Task: estimate the r²SCAN+rVV10 result for AuPd2Te4 (C2/m, No. 12).
Answer: nearest neighbours (Pd–Te) 2.71 Å and nearest neighbours (Au–Te) 2.80 Å

Q: What does r2SCAN give for IrYGe (Pnma, No. 62)?
A: The electrons per atom (filled shells, Y 4d) is 2.1, the band centre from the Fermi level (filled shells, Y 4d) is -2.70 eV, the electrons per atom (filled shells, Ir 5d) is 8.0, the band centre from the Fermi level (filled shells, Ir 5d) is -2.88 eV, the electrons per atom (filled shells, Ge 4s) is 1.3 and the band centre from the Fermi level (filled shells, Ge 4s) is -9.45 eV.